[r²SCAN] monoclinic SnPbZnMgTe4 (P2/m): a = 7.539 Å, length of lattice vector b = 4.327 Å, c-axis lattice parameter = 7.581 Å, D_calc = 6.587 g/cm³, mean nearest-neighbor separation = 3.005 Å, interaxial angle β in the conventional cell = 109.3 °
[r²SCAN] Ba2La2CuAgO8 (Amm2): a = 5.616 Å, length of lattice vector b = 5.634 Å, c-axis lattice parameter = 13.09 Å, D_calc = 6.832 g/cm³, mean nearest-neighbor separation = 2.147 Å